Relaxed structures from a DFT study of interstitial H near the interface of Al2O3 on Si(001)

They can include metastable forms and reference structures, such as a clean host or a free molecule. Learned potentials proposed many of the starting structures, and made any amorphous part.

A periodic cell (Al54H5O93Si104, charge -1), relaxed in r2SCAN:
256
Lattice="10.8885 0 0 0 10.8885 0 0.0498 0.3116 31.9149" pbc="T T T"
O 1.404 4.226 0.079
O 4.008 7.099 0.12
Si 8.348 2.587 0.542
Si 0.204 5.295 0.543
Si 5.08 5.923 0.532
Si 5.989 10.432 0.494
Si 7.718 8.762 0.646
Si 10.68 0.463 0.674
Si 2.531 3.181 0.708
Si 3.019 8.261 0.73
Si 6.846 1.344 1.84
Si 1.358 6.963 1.815
Si 6.779 6.976 1.846
Si 9.53 4.17 1.888
Si 9.48 9.707 1.875
Si 1.405 1.551 1.978
Si 4.081 4.34 1.983
Si 4.295 9.684 2.008
Si 2.821 0.155 3.245
Si 5.492 2.842 3.155
Si 8.176 5.595 3.175
Si 0.011 8.321 3.177
Si 8.188 0.141 3.345
Si 10.867 2.862 3.333
Si 2.686 5.661 3.316
Si 5.522 8.273 3.382
Si 4.134 1.542 4.607
Si 6.829 4.219 4.555
Si 9.534 6.964 4.57
Si 1.395 9.675 4.561
Si 9.541 1.503 4.691
Si 1.359 4.253 4.651
Si 4.083 6.961 4.679
Si 6.863 9.649 4.711
Si 0.048 0.129 5.972
Si 5.47 0.162 5.997
Si 2.747 2.88 5.975
Si 8.168 2.892 5.989
Si 5.466 5.564 5.959
Si 10.886 5.619 5.982
Si 2.726 8.338 5.99
Si 8.224 8.289 6.024
Si 1.39 1.502 7.341
Si 4.108 4.231 7.336
Si 9.536 4.247 7.349
Si 6.824 6.925 7.345
Si 6.827 1.523 7.366
Si 1.376 6.969 7.353
Si 4.092 9.686 7.352
Si 9.587 9.672 7.353
Si 2.733 0.143 8.717
Si 8.214 0.148 8.704
Si 5.454 2.887 8.708
Si 10.898 2.862 8.697
Si 2.753 5.593 8.696
Si 8.184 5.591 8.724
Si 0.036 8.329 8.724
Si 5.461 8.306 8.698
Si 4.097 1.514 10.045
Si 1.377 4.231 10.044
Si 9.55 1.506 10.104
Si 6.825 4.229 10.081
Si 4.115 6.939 10.083
Si 9.545 6.983 10.06
Si 1.377 9.677 10.107
Si 6.845 9.668 10.052
Si 5.496 0.181 11.373
Si 2.721 2.848 11.398
Si 10.903 5.612 11.384
Si 2.741 8.292 11.436
Si 10.9 0.138 11.493
Si 8.151 2.857 11.456
Si 5.514 5.608 11.462
Si 8.192 8.319 11.45
Si 4.136 4.17 12.712
Si 9.507 4.295 12.73
Si 4.16 9.691 12.685
Si 1.385 1.52 12.829
Si 1.357 6.927 12.794
Si 6.801 1.482 12.851
Si 6.888 6.965 12.873
Si 9.504 9.674 12.869
Si 2.794 5.514 14.023
Si 10.819 2.948 14.07
Si 5.517 8.431 14.109
Si 2.839 10.992 14.085
Si 5.414 2.85 14.193
Si 10.856 8.26 14.189
Si 8.126 0.144 14.281
Si 8.243 5.569 14.267
Si 4.128 6.984 15.249
Si 1.411 4.193 15.388
Si 1.411 9.667 15.38
Si 9.463 1.664 15.519
Si 4.077 1.462 15.605
Si 6.777 4.191 15.569
Si 9.591 6.928 15.727
Si 6.754 9.684 15.734
Si 0.406 0.586 16.414
Si 2.106 2.261 16.559
Si 2.665 8.143 16.627
Si 5.649 5.924 16.659
Si 0.515 5.795 16.828
Si 5.59 0.423 17.126
Si 7.924 2.728 17.058
Si 7.966 8.103 17.052
O 1.576 7.016 17.162
O 6.839 6.903 17.276
O 6.965 1.371 17.528
H 0.082 0.309 17.84
H 4.796 5.46 17.768
O 3.627 8.725 17.773
O 2.049 2.31 18.207
O 0.444 5.024 18.259
O 8.51 8.759 18.419
O 8.282 3.366 18.467
H 4.407 2.758 18.608
O 5.245 0.27 18.754
Al 1.588 0.844 19.328
Al 1.092 3.618 19.277
O 1.505 10.023 19.257
Al 7.042 0.864 19.438
Al 3.819 8.263 19.432
O 2.615 4.61 19.537
O 8.808 0.61 19.616
O 5.516 7.641 19.553
O 5.74 4.637 19.729
O 0.351 2.054 19.771
Al 4.192 3.8 19.804
O 8.023 5.686 19.854
Al 1.347 6.008 19.886
Al 6.346 6.195 20.023
O 2.335 7.496 19.965
Al 8.679 9.642 19.968
Al 7.553 3.837 20.108
O 10.809 7.167 20.175
O 6.619 2.265 20.35
Al 0.918 8.761 20.352
O 6.947 10.173 20.389
Al 4.451 11.075 20.432
O 2.908 1.039 20.506
Al 9.812 1.627 20.672
O 0.417 4.653 20.654
Al 9.193 6.67 20.736
O 4.329 9.375 20.716
O 10.223 9.617 20.806
Al 6.065 8.688 21.011
O 8.128 8.128 21.111
O 9.06 3.18 21.153
O 4.193 3.085 21.487
O 6.099 6.665 21.757
O 5.213 0.741 21.946
O 10.584 0.92 22.092
Al 2.913 1.935 22.053
Al 5.85 2.527 22.064
O 6.93 4.08 22.07
Al 10.41 4.457 22.148
O 3.228 5.686 22.09
O 1.427 9.183 22.109
O 9.083 5.715 22.249
O 1.585 3.081 22.419
Al 10.701 10.013 22.526
Al 4.602 6.459 22.691
O 6.287 9.149 22.767
O 7.355 1.695 22.938
Al 2.167 4.671 22.949
Al 8.222 8.472 22.916
Al 6.693 10.946 22.922
Al 8.322 3.142 22.966
O 0.655 5.548 23.126
Al 7.208 5.596 23.103
O 10.014 8.299 23.187
O 2.229 0.88 23.3
O 4.061 8.012 23.262
O 8.394 10.247 23.295
Al 0.496 1.881 23.443
O 10.07 3.175 23.425
Al 2.463 8.706 23.408
O 5.217 2.738 23.929
O 5.478 5.585 23.943
Al 10.904 6.974 23.96
O 7.667 7.159 23.973
O 7.954 4.364 24.321
Al 5.006 9.177 24.293
O 10.868 10.712 24.278
O 2.957 4.149 24.457
O 5.721 10.835 24.501
O 1.489 7.788 24.575
Al 4.722 4.235 24.669
O 3.167 9.702 24.778
Al 9.222 10.467 24.857
Al 2.074 0.4 25.041
Al 5.031 1.426 25.06
O 1.012 2.051 25.259
O 10.24 6.196 25.4
Al 8.87 5.08 25.602
O 3.407 1.535 25.672
Al 7.423 7.69 25.656
O 5.741 8.313 25.675
O 8.593 9.044 25.728
Al 2.314 3.112 25.816
O 8.603 0.611 26.19
Al 2.041 8.469 26.169
O 5.87 2.019 26.525
O 4.534 4.372 26.465
O 7.723 6.113 26.467
O 1.437 10.228 26.471
O 1.846 4.883 26.646
O 9.877 4.237 26.818
O 3.498 7.443 26.756
Al 0.279 5.784 26.931
Al 3.422 5.711 27.036
Al 7.36 1.379 27.132
O 0.833 7.547 27.191
Al 5.202 8.126 27.432
Al 8.25 9.768 27.375
O 2.783 2.876 27.687
Al 4.753 2.888 27.653
O 7.267 8.316 27.714
Al 0.422 10.875 27.758
Al 9.669 2.984 27.982
O 9.95 9.744 27.995
O 7.957 2.658 28.149
Al 7.626 6.615 28.187
O 7.059 10.913 28.2
O 10.629 1.539 28.331
O 5.677 6.567 28.289
O 4.688 9.436 28.399
O 9.449 6.914 28.547
Al 10.67 8.15 28.491
Al 1.91 4.224 28.726
O 0.505 5.263 28.702
O 4.461 1.375 28.777
O 3.339 5.285 28.819
Al 2.731 1.567 28.931
O 5.62 3.792 28.944
O 1.815 10.971 28.952
Al 5.469 10.772 29.111
O 7.968 5.241 29.305
Al 5.008 5.407 29.41
Al 7.301 3.645 29.514
Al 9.816 5.426 29.622
O 9.89 3.522 29.678
O 1.659 2.747 29.83
O 0.579 8.602 29.907
Al 10.883 2.111 30.152
Al 1.413 9.97 30.383
O 5.709 10.92 30.84
O 0.406 0.472 31.032
O 5.503 5.557 31.041
O 7.52 3.166 31.147
O 10.265 6.019 31.189
H 8.183 8.693 31.177
H 3.379 2.853 31.542
O 2.609 9.643 31.535
O 9.772 2.006 31.893

A periodic cell (Al54H5O93Si104, charge -1), relaxed in r2SCAN:
256
Lattice="10.8885 0 0 0 10.8885 0 0.0498 0.3116 31.9149" pbc="T T T"
O 1.441 4.237 0.053
O 4.044 7.104 0.11
Si 8.37 2.582 0.549
Si 0.229 5.29 0.531
Si 5.111 5.924 0.526
Si 6.011 10.428 0.499
Si 7.748 8.766 0.646
Si 10.705 0.45 0.677
Si 2.564 3.189 0.694
Si 3.043 8.261 0.713
Si 6.876 1.339 1.846
Si 1.387 6.963 1.805
Si 6.814 6.974 1.841
Si 9.567 4.164 1.888
Si 9.509 9.705 1.884
Si 1.44 1.552 1.964
Si 4.115 4.342 1.976
Si 4.316 9.681 2.005
Si 2.856 0.165 3.245
Si 5.531 2.849 3.156
Si 8.217 5.599 3.174
Si 0.052 8.323 3.178
Si 0.023 2.861 3.334
Si 2.724 5.667 3.309
Si 8.225 0.145 3.353
Si 5.556 8.274 3.378
Si 4.176 1.55 4.609
Si 6.873 4.224 4.558
Si 9.578 6.968 4.571
Si 1.435 9.68 4.564
Si 9.585 1.504 4.697
Si 1.406 4.258 4.65
Si 4.123 6.962 4.681
Si 6.901 9.65 4.713
Si 0.093 0.131 5.984
Si 5.517 0.172 5.999
Si 2.8 2.894 5.981
Si 8.218 2.901 5.994
Si 0.048 5.627 5.982
Si 5.513 5.571 5.966
Si 2.773 8.347 5.993
Si 8.271 8.297 6.026
Si 1.444 1.514 7.339
Si 6.876 6.934 7.348
Si 6.879 1.53 7.372
Si 4.165 4.239 7.356
Si 9.591 4.258 7.352
Si 1.427 6.977 7.358
Si 4.143 9.697 7.354
Si 9.632 9.672 7.372
Si 2.793 0.164 8.718
Si 8.263 0.16 8.72
Si 0.071 2.876 8.697
Si 5.521 2.895 8.73
Si 2.809 5.612 8.709
Si 8.245 5.605 8.727
Si 0.09 8.328 8.744
Si 5.52 8.322 8.699
Si 4.162 1.518 10.065
Si 9.614 1.524 10.106
Si 1.438 4.239 10.053
Si 6.907 4.243 10.096
Si 4.176 6.967 10.089
Si 9.603 6.975 10.089
Si 1.435 9.705 10.103
Si 6.893 9.677 10.072
Si 5.552 0.186 11.415
Si 2.786 2.861 11.409
Si 0.075 5.594 11.417
Si 2.811 8.345 11.435
Si 0.071 0.161 11.495
Si 8.247 2.879 11.481
Si 5.582 5.627 11.453
Si 8.256 8.338 11.465
Si 4.214 4.19 12.706
Si 1.446 1.537 12.839
Si 9.621 4.255 12.823
Si 1.417 6.978 12.755
Si 4.198 9.726 12.757
Si 6.899 1.496 12.858
Si 6.948 6.975 12.872
Si 9.566 9.705 12.879
Si 2.872 5.59 13.956
Si 2.84 0.149 14.149
Si 5.579 8.434 14.13
Si 0.049 2.883 14.199
Si 5.516 2.871 14.177
Si 0.059 8.31 14.172
Si 8.239 0.199 14.322
Si 8.313 5.584 14.265
Si 1.546 4.278 15.338
Si 4.193 6.976 15.271
Si 1.42 9.729 15.445
Si 4.142 1.513 15.58
Si 6.883 4.186 15.576
Si 9.657 1.552 15.694
Si 9.645 6.99 15.678
Si 6.83 9.713 15.713
Si 2.702 8.163 16.594
Si 0.556 5.849 16.728
Si 5.742 5.921 16.66
Si 2.91 3.061 16.792
Si 0.186 11.026 16.93
Si 8.021 8.135 17.025
Si 5.631 0.434 17.077
Si 8.031 2.695 17.062
O 6.906 6.94 17.235
O 1.612 7.043 17.163
H 3.961 3.984 17.289
H 10.081 9.983 17.32
O 6.988 1.385 17.524
O 3.632 8.72 17.783
H 5.009 5.486 17.854
O 2.062 2.485 18.083
O 0.419 5.072 18.166
O 8.331 3.327 18.5
O 8.46 8.703 18.462
O 5.213 0.352 18.717
Al 1.507 0.789 18.993
Al 0.986 3.607 19.187
O 1.557 9.947 19.316
Al 6.998 0.87 19.421
Al 3.673 8.275 19.448
O 8.758 0.589 19.609
O 2.421 4.64 19.633
O 5.395 7.606 19.62
O 0.334 2.024 19.662
Al 1.116 6.023 19.74
O 5.344 4.691 19.839
O 7.877 5.587 19.857
Al 6.211 6.133 20.037
O 2.232 7.423 20.018
Al 8.63 9.618 19.958
Al 7.643 3.751 20.145
O 10.663 7.196 20.098
O 2.82 1.085 20.337
O 6.555 2.299 20.3
Al 4.35 0.215 20.359
Al 0.843 8.746 20.359
O 6.903 10.164 20.373
O 0.162 4.668 20.516
Al 9.833 1.574 20.607
Al 3.841 4.408 20.581
Al 9.097 6.596 20.691
O 4.246 9.408 20.688
O 10.164 9.617 20.809
Al 5.976 8.721 20.955
O 8.07 8.079 21.095
O 9.055 3.095 21.18
O 4.055 3.001 21.623
O 6.098 6.573 21.794
O 5.18 0.716 21.87
Al 2.68 1.882 21.922
Al 5.795 2.481 22.037
O 3.383 5.472 22.022
O 10.567 0.914 22.055
O 6.9 4.029 22.053
Al 10.413 4.383 22.119
O 1.356 9.175 22.123
O 9.054 5.659 22.233
O 1.436 3.126 22.34
Al 10.634 10.017 22.512
Al 4.64 6.438 22.746
O 6.176 9.107 22.729
O 7.319 1.641 22.891
Al 8.189 8.417 22.878
Al 6.63 10.904 22.852
Al 8.284 3.087 22.971
Al 2.143 4.619 22.97
O 0.691 5.583 23.029
Al 7.204 5.553 23.082
O 9.976 8.288 23.189
O 2.123 0.904 23.277
O 3.966 7.929 23.264
O 8.313 10.188 23.252
Al 2.41 8.718 23.4
Al 0.379 1.796 23.504
O 10.025 3.15 23.471
Al 10.881 6.962 23.927
O 5.266 2.723 23.952
O 5.463 5.561 24.001
O 7.637 7.128 23.957
O 10.734 10.79 24.249
O 7.911 4.325 24.314
Al 4.963 9.16 24.253
O 2.953 4.115 24.436
O 5.705 10.81 24.467
O 1.451 7.795 24.574
Al 4.725 4.189 24.694
O 3.171 9.745 24.685
Al 9.108 10.456 24.824
Al 2.114 0.416 25.032
Al 5.051 1.404 25.055
O 1.01 2.029 25.289
O 10.243 6.129 25.347
Al 8.85 5.043 25.577
Al 7.379 7.663 25.634
O 5.693 8.287 25.644
O 3.418 1.54 25.655
O 8.541 9.023 25.709
Al 2.304 3.109 25.834
O 8.538 0.587 26.18
Al 1.976 8.42 26.187
O 7.717 6.093 26.446
O 1.424 10.2 26.422
O 5.847 1.986 26.548
O 4.492 4.329 26.477
O 1.837 4.87 26.605
O 9.85 4.21 26.807
O 3.452 7.426 26.752
Al 0.26 5.731 26.905
Al 3.4 5.691 27.052
Al 7.332 1.353 27.162
O 0.776 7.506 27.179
Al 5.176 8.107 27.415
Al 8.216 9.739 27.362
O 2.747 2.854 27.702
Al 4.724 2.851 27.671
O 7.225 8.283 27.69
Al 0.401 10.854 27.722
Al 9.649 2.963 27.984
O 9.928 9.718 27.96
O 7.938 2.632 28.166
Al 7.601 6.584 28.169
O 7.039 10.877 28.215
O 10.604 1.512 28.322
O 5.634 6.527 28.25
O 4.668 9.411 28.394
Al 10.631 8.126 28.487
O 9.411 6.897 28.555
O 0.485 5.229 28.679
O 4.429 1.342 28.784
Al 1.887 4.191 28.778
O 3.31 5.261 28.831
Al 2.698 1.533 28.939
O 1.789 10.935 28.919
O 5.593 3.762 28.955
Al 5.447 10.741 29.125
O 7.945 5.213 29.287
Al 4.989 5.386 29.41
Al 7.277 3.623 29.528
Al 9.796 5.404 29.619
O 9.881 3.502 29.673
O 1.635 2.707 29.85
O 0.565 8.577 29.886
Al 10.851 2.078 30.163
Al 1.402 9.941 30.367
O 5.712 10.908 30.844
O 0.404 0.439 31.026
O 5.519 5.559 31.025
O 7.533 3.161 31.157
O 10.279 5.998 31.174
H 8.216 8.705 31.175
H 3.413 2.874 31.518
O 2.624 9.621 31.496
O 9.792 1.993 31.883

A periodic cell (Al54H5O93Si104, charge -1), relaxed in r2SCAN:
256
Lattice="10.8885 0 0 0 10.8885 0 0.0498 0.3116 31.9149" pbc="T T T"
O 1.479 4.254 0.02
O 4.066 7.096 0.098
Si 0.261 5.297 0.521
Si 5.134 5.921 0.531
Si 6.032 10.43 0.493
Si 8.388 2.579 0.551
Si 7.766 8.765 0.628
Si 10.72 0.436 0.682
Si 2.591 3.196 0.676
Si 3.071 8.256 0.706
Si 6.895 1.333 1.843
Si 1.413 6.961 1.799
Si 6.841 6.972 1.827
Si 1.467 1.55 1.939
Si 9.598 4.161 1.87
Si 9.524 9.691 1.878
Si 4.134 4.338 1.973
Si 4.343 9.676 1.994
Si 5.548 2.841 3.146
Si 2.878 0.159 3.223
Si 8.243 5.592 3.154
Si 0.071 8.314 3.167
Si 8.243 0.133 3.344
Si 0.048 2.853 3.31
Si 2.742 5.659 3.302
Si 5.582 8.267 3.363
Si 6.898 4.216 4.533
Si 1.459 9.674 4.54
Si 4.195 1.535 4.592
Si 1.424 4.244 4.634
Si 9.599 6.955 4.556
Si 9.613 1.495 4.67
Si 4.148 6.955 4.662
Si 6.922 9.636 4.701
Si 5.538 5.561 5.939
Si 0.118 0.124 5.956
Si 5.535 0.156 5.981
Si 2.815 2.875 5.96
Si 8.243 2.888 5.961
Si 0.066 5.61 5.964
Si 2.795 8.337 5.968
Si 8.291 8.281 6.008
Si 1.462 1.496 7.325
Si 6.909 1.515 7.336
Si 4.186 4.223 7.314
Si 9.606 4.238 7.328
Si 6.894 6.918 7.33
Si 1.45 6.962 7.326
Si 4.161 9.68 7.335
Si 9.66 9.663 7.334
Si 2.809 0.139 8.701
Si 8.291 0.143 8.681
Si 0.081 2.858 8.676
Si 5.543 2.879 8.677
Si 2.833 5.591 8.667
Si 8.258 5.582 8.703
Si 0.112 8.319 8.7
Si 5.534 8.304 8.681
Si 4.193 1.509 10.011
Si 1.458 4.23 10.009
Si 9.62 6.973 10.034
Si 6.92 9.666 10.03
Si 9.624 1.502 10.084
Si 6.902 4.222 10.061
Si 4.187 6.936 10.063
Si 1.447 9.671 10.085
Si 2.813 2.844 11.344
Si 5.584 0.183 11.359
Si 8.229 2.856 11.44
Si 0.1 5.608 11.353
Si 5.587 5.601 11.437
Si 2.816 8.293 11.417
Si 8.272 8.315 11.419
Si 0.086 0.131 11.469
Si 4.199 4.168 12.684
Si 9.635 4.259 12.699
Si 4.25 9.682 12.665
Si 1.497 1.513 12.765
Si 6.895 1.475 12.845
Si 1.429 6.931 12.775
Si 6.973 6.952 12.836
Si 9.558 9.678 12.846
Si 0.023 2.859 14.029
Si 2.863 5.519 14.007
Si 5.606 8.419 14.084
Si 2.912 10.984 14.053
Si 5.48 2.852 14.157
Si 8.366 5.567 14.202
Si 0.036 8.281 14.158
Si 8.266 0.197 14.29
Si 4.159 7.028 15.233
Si 1.465 4.181 15.337
Si 1.44 9.721 15.369
Si 9.452 1.824 15.545
Si 6.847 4.261 15.451
Si 4.131 1.461 15.576
Si 9.641 6.954 15.688
Si 6.833 9.699 15.689
Si 0.414 0.678 16.339
Si 2.169 2.282 16.551
Si 5.703 5.965 16.597
Si 2.67 8.173 16.598
Si 0.551 5.795 16.742
Si 8.006 8.124 17.028
Si 5.583 0.352 17.124
O 1.609 7.01 17.137
O 6.874 6.937 17.28
Si 7.042 2.985 17.372
O 6.992 1.256 17.542
H 5.578 3.152 17.702
H 4.944 5.406 17.738
H 0.223 0.35 17.797
O 3.589 8.737 17.793
O 2.172 2.35 18.225
O 0.459 5.051 18.209
O 8.515 8.76 18.425
O 7.989 3.423 18.57
O 5.156 0.324 18.765
Al 1.579 0.835 19.245
Al 1.067 3.61 19.231
O 1.503 10.004 19.297
Al 7.005 0.866 19.447
Al 3.708 8.283 19.451
O 2.509 4.649 19.613
O 5.414 7.636 19.592
O 8.76 0.607 19.666
O 0.329 2.049 19.699
Al 1.155 6.03 19.755
O 5.459 4.684 19.905
O 7.9 5.647 19.92
Al 6.248 6.19 20.018
O 2.243 7.458 20.006
Al 8.636 9.639 19.963
O 10.688 7.192 20.125
Al 7.481 3.804 20.245
O 6.515 2.235 20.405
Al 0.851 8.765 20.364
O 6.885 10.155 20.373
Al 4.409 11.08 20.445
O 2.861 1.04 20.503
Al 9.81 1.623 20.645
Al 3.909 4.406 20.593
O 0.275 4.656 20.581
Al 9.111 6.643 20.732
O 4.254 9.38 20.742
O 10.171 9.618 20.824
Al 5.995 8.697 21.008
O 8.079 8.118 21.123
O 9.023 3.143 21.196
O 4.102 3.02 21.664
O 6.082 6.649 21.788
O 5.164 0.7 21.994
O 3.399 5.484 22.016
O 10.586 0.934 22.065
Al 2.78 1.879 22.057
Al 5.803 2.463 22.126
O 6.888 4.047 22.103
Al 10.406 4.423 22.14
O 1.374 9.201 22.127
O 9.071 5.695 22.267
O 1.501 3.092 22.405
Al 10.645 10.035 22.524
Al 4.637 6.463 22.757
O 6.198 9.126 22.781
Al 8.202 8.445 22.913
Al 6.645 10.914 22.94
O 7.333 1.658 22.966
Al 8.303 3.103 23.001
Al 2.159 4.627 22.977
O 0.706 5.59 23.061
Al 7.214 5.578 23.118
O 9.989 8.304 23.204
O 2.159 0.874 23.349
O 3.969 7.95 23.296
O 8.334 10.213 23.284
Al 2.418 8.757 23.424
Al 0.412 1.814 23.52
O 10.049 3.169 23.47
Al 10.894 6.977 23.949
O 5.266 2.723 24.001
O 5.476 5.571 23.996
O 7.647 7.147 23.982
O 7.933 4.344 24.336
Al 4.972 9.163 24.303
O 10.751 10.808 24.263
O 2.978 4.127 24.44
O 5.722 10.812 24.548
O 1.456 7.822 24.585
Al 4.738 4.208 24.719
O 3.183 9.738 24.758
Al 9.135 10.478 24.855
Al 2.121 0.435 25.099
Al 5.056 1.409 25.116
O 1.024 2.056 25.312
O 10.246 6.153 25.369
Al 8.865 5.059 25.606
O 3.426 1.562 25.723
Al 7.397 7.676 25.667
O 5.707 8.278 25.674
O 8.551 9.044 25.729
Al 2.303 3.156 25.861
O 8.567 0.611 26.205
Al 2.001 8.441 26.197
O 1.417 10.216 26.449
O 4.491 4.347 26.499
O 7.721 6.098 26.467
O 5.868 2.014 26.581
O 1.845 4.911 26.561
O 9.869 4.222 26.826
O 3.466 7.436 26.778
Al 0.28 5.746 26.92
Al 3.384 5.702 27.073
Al 7.354 1.372 27.184
O 0.799 7.521 27.189
Al 5.18 8.108 27.438
Al 8.227 9.751 27.387
O 2.732 2.897 27.747
Al 4.723 2.867 27.69
O 7.249 8.29 27.711
Al 0.402 10.859 27.756
Al 9.672 2.976 28.005
O 9.934 9.721 27.989
O 7.96 2.649 28.187
Al 7.616 6.591 28.191
O 7.049 10.89 28.225
O 10.613 1.517 28.349
O 5.654 6.541 28.279
O 4.678 9.425 28.399
O 9.438 6.889 28.548
Al 10.649 8.129 28.496
O 0.517 5.23 28.69
O 4.428 1.355 28.788
Al 1.905 4.195 28.887
O 3.316 5.278 28.859
O 1.802 10.938 28.933
Al 2.699 1.541 28.954
O 5.602 3.774 28.967
Al 5.453 10.756 29.129
O 7.963 5.223 29.308
Al 5.002 5.397 29.427
Al 7.284 3.636 29.542
Al 9.817 5.408 29.627
O 9.91 3.514 29.691
O 1.644 2.689 29.903
O 0.587 8.57 29.895
Al 10.85 2.07 30.189
Al 1.421 9.935 30.377
O 5.724 10.926 30.843
O 0.408 0.419 31.03
O 5.548 5.547 31.036
O 7.549 3.155 31.161
O 10.306 6.018 31.172
H 8.234 8.706 31.155
H 3.457 2.895 31.504
O 2.655 9.618 31.49
O 9.806 1.981 31.881
